DFT results

We ran PBEsol on double perovskite Sr₂LuBiO₆ (010) (thickness t = 8.9 Å) and found that its calculated energy gap is 0.78 eV. We ran HISS+SOC on ScZrTaO₆ (100) in No. 102 (thickness t = 4.8 Å) and found that its calculated energy gap is 6.32 eV.